DFT results

wurtzite AlN, nearest-neighbor O_N–C_N pair, charge +1, spin 1/2, about C1 symmetry, nucleus: Al with 3 N at 1.86 to 1.89 Å and 1 C at 2.04 Å, 2.04 Å from the atom with the most spin by HSE (remark: the isotropic part lacks core polarization) → isotropic ²⁷Al hyperfine coupling a 49.9 MHz, axial ²⁷Al hyperfine coupling b (A∥ = a + 2b) 18.7 MHz